DFT results

Calculations on Na₂ZnGeO₄ (Pc, no. 7) (temp. 600 K) with r²SCAN yield a phonon thermal conductivity of 3.2 W/(m·K), a lattice thermal conductivity κl in the absence of isotopic disorder of 3.2 W/(m·K), a lattice thermal conductivity of a polycrystal with 100 nm grains of 2.6 W/(m·K), a phonon thermal diffusivity of 1.1 mm²/s, a volumetric specific heat at constant volume of 2.92 MJ/(m³ K) and a heat-capacity-weighted phonon–phonon linewidth in per cent of frequency of 5.2.

Calculations on KLa₂NbO₆ (C2/m, no. 12) with r²SCAN yield a static dielectric constant ε0 of 14.6.